Computed values

cubic Dy2O3, O_i center by r2SCAN with HSE06 band edges (remark: 4f levels left out) => (+1/0) defect level above the top of the valence band 0.73 eV, (+1/0) defect level below the bottom of the conduction band 4.76 eV, (0/-2) defect level above the top of the valence band 1.85 eV, (0/-2) defect level below the bottom of the conduction band 3.64 eV
Ag10Si3S11 (P-1), Cr on Ag's site, site 2i at 0.01 0.27 0.31 by HSE => (+1/0) defect level above the top of the valence band 1.28 eV, (+1/0) defect level below the bottom of the conduction band 0.73 eV
monoclinic RbBe2P3O10 (No. 15), Be_i center by DD-RSH-CAM => (+2/0) defect level above the top of the valence band 6.15 eV, (+2/0) defect level below the bottom of the conduction band 4.65 eV, (-3/-4) defect level above the top of the valence band 9.85 eV, (-3/-4) defect level below the bottom of the conduction band 0.95 eV
cubic BN, S_N-S_N complex by HSE => (+2/0) defect level above the top of the valence band 5.14 eV, (+2/0) defect level below the bottom of the conduction band 0.65 eV